Calculated properties

Within r²SCAN, a Ga atom (bonded to 4 O at 1.80 to 1.88 Å) in amorphous indium gallium oxide with an atomic In:Ga ratio of 3:1 (defect-free quenched configuration #7) (remark: such values missed their lab check; a learned potential made the glass) is found to have a quadrupole coupling C_Q of ⁷¹Ga of 17.9 MHz and a field-gradient asymmetry η of 0.73.
A Ga atom (bonded to 5 O at 1.84 to 2.03 Å) in amorphous gallium zinc oxide with an atomic Ga:Zn ratio of 5:1 (defect-free quenched configuration #5) was studied in r²SCAN (remark: such values missed their lab check; a learned potential made the glass; the sign means little, as η is near 1), where its quadrupole coupling C_Q of ⁷¹Ga equals -13.9 MHz and its field-gradient asymmetry η equals 0.94.
Within HSE06 on r²SCAN geometries, a Ga atom (neighbours O at 1.90, 1.93, 1.94 and 1.99 Å; H at 1.67 Å; nearest metal Ga at 2.94 Å; 1.67 Å from the defect) at an O vacancy holding two H (charge 0; as two H on metals; the missing O was bonded to 3 Ga; nearest metals Ga at 2.0 Å, Ga at 2.1 Å, Ga at 2.5 Å, Ga at 3.4 Å and In at 3.5 Å) in amorphous In-Ga oxide (In:Ga = 1:5) (remark: such values missed their lab check; a learned potential made the glass) is found to have a quadrupole coupling C_Q of ⁷¹Ga of 15.4 MHz and a field-gradient asymmetry η of 0.30.
A Ga atom (bonded to 4 O; 2.95 Å from the defect) at an O vacancy (charge +2; the missing O was bonded to 2 In, 1 Ga and 1 Zn; nearest metals Zn at 2.2 Å, In at 2.3 Å, In at 2.3 Å, Ga at 2.9 Å and Ga at 3.2 Å) in amorphous In-Ga-Zn-O (In:Ga:Zn = 1:3:2) was studied in LAK on r²SCAN geometries (remark: such values missed their lab check; a learned potential made the glass), where its quadrupole coupling C_Q of ⁷¹Ga equals 43.3 MHz.
A Ga atom (bonded to 4 O; 3.83 Å from the defect) at interstitial H (charge -1; as a hydroxyl; nearest metals Ga at 2.4 Å, Zn at 2.5 Å, Zn at 2.6 Å, Zn at 2.6 Å and Ga at 2.7 Å) in amorphous gallium zinc oxide with an atomic Ga:Zn ratio of 2:1 was studied in r²SCAN (remark: such values missed their lab check; a learned potential made the glass; metals trap two of the electrons; includes a lasting rearrangement of the glass), where its quadrupole coupling C_Q of ⁷¹Ga equals 18.3 MHz and its field-gradient asymmetry η equals 0.28.
A Ga atom (bonded to 5 O; to 4 O without the defect; 3.81 Å from the defect) at an O vacancy (charge +2; the missing O was bonded to 1 Ga and 2 Zn; nearest metals Zn at 1.8 Å, Zn at 1.8 Å, Ga at 2.9 Å, Zn at 3.1 Å and Zn at 3.5 Å) in amorphous gallium zinc oxide with an atomic Ga:Zn ratio of 1:5 was studied in r²SCAN (remark: such values missed their lab check; a learned potential made the glass; the sign means little, as η is near 1), where its quadrupole coupling C_Q of ⁷¹Ga equals 11.7 MHz and its field-gradient asymmetry η equals 0.97.
Within LAK on r²SCAN geometries, a Ga atom (bonded to 4 O; to 5 O without the defect; 2.07 Å from the defect) at an O vacancy (charge +2; the missing O was bonded to 1 In and 2 Ga; nearest metals Ga at 2.1 Å, In at 2.1 Å, Ga at 2.6 Å, Ga at 3.0 Å and In at 3.5 Å) in amorphous In-Ga-Zn-O (In:Ga:Zn = 1:4:1) (remark: such values missed their lab check; a learned potential made the glass) is found to have a quadrupole coupling C_Q of ⁷¹Ga of -19.4 MHz.
Within r²SCAN, a Ga atom (bonded to 5 O; 2.99 Å from the defect) at interstitial H (charge -1; as H on metal; nearest metals In at 1.8 Å, In at 1.9 Å, Ga at 2.9 Å, Ga at 3.0 Å and Ga at 3.1 Å) in amorphous In-Ga-Zn-O (In:Ga:Zn = 3:2:1) (remark: such values missed their lab check; a learned potential made the glass; usually not the lowest form at this charge; includes a lasting rearrangement of the glass) is found to have a quadrupole coupling C_Q of ⁷¹Ga of -22.7 MHz and a field-gradient asymmetry η of 0.20.
Within HSE06 on r²SCAN geometries, a Ga atom (bonded to 4 O at 1.83 to 1.88 Å) in amorphous gallium zinc oxide with an atomic Ga:Zn ratio of 1:2 (defect-free quenched configuration #5) (remark: such values missed their lab check; a learned potential made the glass) is found to have a quadrupole coupling C_Q of ⁷¹Ga of 15.9 MHz.
Within HSE06 on r²SCAN geometries, a Ga atom (bonded to 5 O; 2.58 Å from the defect) at interstitial H (charge +1; as a hydroxyl; nearest metals Zn at 2.2 Å, In at 2.4 Å, In at 2.6 Å, Ga at 2.6 Å and In at 2.9 Å) in amorphous In-Ga-Zn-O (In:Ga:Zn = 3:1:1) (remark: such values missed their lab check; a learned potential made the glass) is found to have a quadrupole coupling C_Q of ⁷¹Ga of -7.9 MHz.
Within HSE06 on r²SCAN geometries, a Ga atom (neighbours O at 1.82, 1.88, 1.91 and 1.92 Å; nearest metal Ga at 2.99 Å; 2.25 Å from the defect) at an O vacancy (charge +2; the missing O was bonded to 3 Ga; nearest metals Ga at 2.0 Å, Ga at 2.1 Å, Ga at 2.2 Å, In at 3.2 Å and Ga at 3.7 Å) in amorphous In-Ga oxide (In:Ga = 1:2) (remark: such values missed their lab check; a learned potential made the glass; includes a lasting rearrangement of the glass) is found to have a quadrupole coupling C_Q of ⁷¹Ga of 34.1 MHz and a field-gradient asymmetry η of 0.57.
Within LAK on r²SCAN geometries, a Ga atom (bonded to 4 O; 3.18 Å from the defect) at interstitial H (charge +1; as a hydroxyl; nearest metals Zn at 2.4 Å, Zn at 2.5 Å, Zn at 2.7 Å, Zn at 2.8 Å and Ga at 3.1 Å) in amorphous In-Ga-Zn-O (In:Ga:Zn = 3:1:2) (remark: such values missed their lab check; a learned potential made the glass) is found to have a quadrupole coupling C_Q of ⁷¹Ga of 22.7 MHz.
A Ga atom (bonded to 5 O at 1.88 to 1.97 Å) in amorphous form of Ga2O3 (defect-free quenched configuration #7) was studied in r²SCAN (remark: such values missed their lab check; a learned potential made the glass), where its quadrupole coupling C_Q of ⁷¹Ga equals 13.3 MHz and its field-gradient asymmetry η equals 0.10.
A Ga atom (bonded to 4 O; 3.11 Å from the defect) at an O vacancy (charge +2; the missing O was bonded to 2 Ga and 1 Zn; nearest metals Zn at 2.5 Å, Ga at 2.9 Å, Ga at 2.9 Å, Zn at 2.9 Å and Ga at 3.1 Å) in amorphous gallium zinc oxide with an atomic Ga:Zn ratio of 1:1 was studied in HSE06 on r²SCAN geometries (remark: such values missed their lab check; a learned potential made the glass; includes a lasting rearrangement of the glass), where its quadrupole coupling C_Q of ⁷¹Ga equals 15.7 MHz.
Within r²SCAN, a Ga atom (bonded to 4 O at 1.84 to 1.92 Å) in amorphous In-Ga-Zn-O (In:Ga:Zn = 1:2:1) (defect-free quenched configuration #8) (remark: such values missed their lab check; a learned potential made the glass) is found to have a quadrupole coupling C_Q of ⁷¹Ga of 16.6 MHz and a field-gradient asymmetry η of 0.44.
A Ga atom (bonded to 5 O; 3.52 Å from the defect) at an O vacancy (charge 0; the missing O was bonded to 1 In and 2 Ga; nearest metals Ga at 1.5 Å, In at 1.6 Å, Ga at 2.6 Å, Ga at 3.3 Å and In at 3.4 Å) in amorphous indium gallium oxide with an atomic In:Ga ratio of 1:1 was studied in LAK on r²SCAN geometries (remark: such values missed their lab check; a learned potential made the glass), where its quadrupole coupling C_Q of ⁷¹Ga equals 21.3 MHz.
Within HSE06 on r²SCAN geometries, a Ga atom (bonded to 5 O; 3.53 Å from the defect) at an O vacancy holding one H (charge -1; as H on metal; the missing O was bonded to 2 In and 1 Ga; nearest metals Ga at 1.8 Å, In at 2.0 Å, In at 2.4 Å, In at 3.4 Å and In at 3.5 Å) in amorphous In-Ga oxide (In:Ga = 2:1) (remark: such values missed their lab check; a learned potential made the glass; it may ionize in a larger cell; metals trap two of the electrons, and in HSE06 such forms are almost never as stable as charge +1; includes a lasting rearrangement of the glass) is found to have a quadrupole coupling C_Q of ⁷¹Ga of 17.1 MHz.
Within LAK on r²SCAN geometries, a Ga atom (bonded to 4 O; 3.99 Å from the defect) at an O vacancy with one H 2.3 Å away (charge +1; as H on metal; the missing O was bonded to 1 In, 1 Ga and 2 Zn; the metals nearest to the vacant site are Ga at 2.0 Å, Zn at 2.2 Å, Zn at 2.4 Å, In at 3.0 Å and Ga at 3.1 Å) in amorphous form of InGaZnO4 (remark: such values missed their lab check; a learned potential made the glass) is found to have a quadrupole coupling C_Q of ⁷¹Ga of -14.5 MHz.
A Ga atom (bonded to 5 O at 1.83 to 2.15 Å) in amorphous In-Ga-Zn-O (In:Ga:Zn = 4:1:1) (defect-free quenched configuration #6) was studied in HSE06 on r²SCAN geometries (remark: such values missed their lab check; a learned potential made the glass), where its quadrupole coupling C_Q of ⁷¹Ga equals -7.6 MHz.
A Ga atom (bonded to 5 O; 3.96 Å from the defect) at an O vacancy holding one H (charge -1; as H on metal; the missing O was bonded to 2 In, 1 Ga and 1 Zn; nearest metals In at 1.7 Å, Zn at 2.2 Å, Ga at 2.3 Å, In at 3.1 Å and Ga at 3.4 Å) in amorphous In-Ga-Zn oxide (In:Ga:Zn = 2:3:1) was studied in r²SCAN (remark: such values missed their lab check; a learned potential made the glass; it may ionize in a larger cell; metals trap two of the electrons, and in HSE06 such forms are almost never as stable as charge +1), where its quadrupole coupling C_Q of ⁷¹Ga equals -9.9 MHz and its field-gradient asymmetry η equals 0.31.
Within HSE06 on r²SCAN geometries, a Ga atom (bonded to 4 O at 1.84 to 1.88 Å) in amorphous In-Ga-Zn-O (In:Ga:Zn = 1:3:6) (defect-free quenched configuration #6) (remark: such values missed their lab check; a learned potential made the glass; the sign means little, as η is near 1) is found to have a quadrupole coupling C_Q of ⁷¹Ga of 14.6 MHz.
A Ga atom (bonded to 4 O at 1.85 to 1.92 Å) in amorphous In-Ga-Zn-O (In:Ga:Zn = 2:1:2) (defect-free quenched configuration #7) was studied in HSE06 on r²SCAN geometries (remark: such values missed their lab check; a learned potential made the glass), where its quadrupole coupling C_Q of ⁷¹Ga equals 9.5 MHz.
A Ga atom (bonded to 4 O; 3.84 Å from the defect) at an O vacancy (charge +2; the missing O was bonded to 2 In and 2 Zn; nearest metals Zn at 2.2 Å, In at 2.2 Å, Zn at 2.6 Å, In at 2.6 Å and Ga at 3.3 Å) in amorphous In-Ga-Zn-O (In:Ga:Zn = 5:1:6) was studied in HSE06 on r²SCAN geometries (remark: such values missed their lab check; a learned potential made the glass), where its quadrupole coupling C_Q of ⁷¹Ga equals -7.9 MHz.